Formula, Case, Theory, Remark, Result
α-cristobalite SiO2(101) with 4.9 NH2 per nm², "reaction N-H* + AlMe2(OiPr) → N-AlMe(OiPr)* + CH4 (first ligand exchange), 1.63 nm² cell", rev-vdW-DF2//r2SCAN+rVV10, "not checked against measurements; the surface is metastable, as it has a lower form", "pre-reaction adsorption energy, negative when bound -1.46 eV; energy of reaction between isolated reactants and isolated products -2.05 eV; energy of the separated products relative to the separated reactants, at the best site found -2.16 eV; energy of the adsorbed products relative to the separated reactants, before desorption -2.20 eV; desorption energy E_des (gaseous product) 0.14 eV"
H/Si0.5Ge0.5(100)-(2×1) at a coverage of one H on each dimer atom, "etch step (*Si)2(*SiH)Ge(OH) + H2O(g) → (*Si)2Ge(OH)2 + *SiH2 (H2O breaking the Ge-Si dimer bond), Ge site with initial bond lengths Ge-O 1.81 Å and Ge-Si 2.40, 2.42, 2.46 Å, breaking the 2.46 Å bond, 1.22 nm² cell", HSE06-D3(BJ)//r2SCAN+rVV10 with a ωB97M-V cluster correction, not checked against measurements; one random arrangement of the alloy, initial-state adsorption energy Ead (negative for binding) -0.48 eV; ΔE (separated reactants → product) -0.39 eV